Simulation summary

With DD-r2SCANH, we obtain for vanadium substituting for titanium (site 1 of 2) in Ti₃Pt₃GeSi₂ in Imm2 (1 out of 12) (remark: doubtful) a theoretical largest energy gap near the Fermi level of 0.464 eV.

Calculations on palladium substituting for silicon in Hf₃Si₂ in P4/mbm (doped with 6.25% palladium) with LDA yield a DOS near EF (about ±0.4 eV) of 0.701 states/eV per atom.

With BEEF-vdW, we obtain for selenium substituting for sulfur (site 4 of 4) in TaSn₃S₈ in P3̄m1 (1 out of 24) (remark: doubtful: it includes the strain energy of another functional's geometry) an energy of substitution of 0.27 eV.

Calculations on beryllium substituting for germanium in Cu₂GeS₃ in Imm2 (1 out of 5) with PBEsol yield a DOS near EF (about ±0.4 eV) of 0.295 states/eV per atom.

With HSE06, we obtain for MnZrS₃(100) in P2₁/m (film thickness 13.9 Å) a theoretical Eg of 0.00 eV.

Calculations on a neutral sulfur-site vacancy in ordered HfS₀.₅Te₁.₅ in C2/m (36-atom simulation cell, with respect to the elemental phases) with PET-MAD-S 1.6 (machine-learned potential) (remark: doubtful: it includes the strain energy of another functional's geometry) yield an E_form of 3.74 eV.

Calculations on Rb₂PdH₄ in I4/mmm with HSE06 yield a lattice constant a of 6.144 Å, a c-axis length of 8.060 Å, a crystal density of 3.071 g/cm^3, an average nearest-neighbor distance of 2.037 Å and a minimum distance between any two atoms of 1.648 Å.

With PET-OMat-S (machine-learned potential), we obtain for Ni₈In in I4/mmm a heat of formation of 0.00 eV/atom.

Calculations on a neutral hydrogen-site vacancy in HInO₂ in P2₁3 (64 atoms per supercell) with LDA yield a net magnetic moment of the simulation cell (spin only) of 1 μB and a maximum atom-resolved spin moment of 0.535 μB.

Calculations on Fe₃Si₄ in C2/m with HSE06 yield a DOS near EF (about ±0.2 eV) of 0.199 states/eV per atom, a spin polarization P close to the Fermi level of 22.85 % and a maximum atom-resolved spin moment of 2.383 μB.

With HSE12s, we obtain for ordered MgSe₀.₈Te₀.₂(100) in I4̄m2 (film thickness 8.6 Å) a theoretical direct gap Eg,dir of 2.923 eV.

With r²SCAN, we obtain for a substitutional aluminum impurity in hcp Ni (1 out of 36) a DOS near EF (about ±0.4 eV) of 1.366 states/eV per atom, a spin polarization P close to the Fermi level of -75.40 % and a maximum atom-resolved spin moment of 0.733 μB.

Calculations on a neutral germanium-site vacancy (site 4 of 8) in TaMo₂RuGe₈ in Pm (24-atom simulation cell, with respect to the elemental phases) with PBEsol yield an E_form of 3.05 eV.

Calculations on CaTiNbIr2 in I-4m2 with PBEsol yield a DOS near EF (about ±0.4 eV) of 0.641 states/eV per atom.

With r²SCAN, we obtain for Co₃Pd₅Ni₂ in P3m1 a DOS near EF (about ±0.4 eV) of 1.068 states/eV per atom, a spin polarization P close to the Fermi level of -64.27 % and a maximum atom-resolved spin moment of 2.178 μB.

Calculations on ZrTeSe₄ in P2/m with r2SCAN+D3(BJ) yield a lattice constant a of 6.130 Å, a lattice parameter b of 3.856 Å and a c-axis length of 6.811 Å.